Calculated properties

[ωB97X-D3(BJ)] the reactant complex of the gas-phase ligand exchange RhCl(CO)2 + AlH3 → RhH(CO)2 + AlH2Cl, singlet: d(Rh–Cl) for the bond broken by the reaction = 2.32 angstrom, Rh-Cl Mayer bond order (bond broken by the reaction) = 0.92, d(Al–H) for the bond broken by the reaction = 1.91 angstrom, Al-H Mayer bond order (bond broken by the reaction) = 0.33, separation of the rhodium and hydrogen atoms between which the reaction forms a bond = 1.63 angstrom, MBO of the Rh–H bond that forms in the reaction = 0.63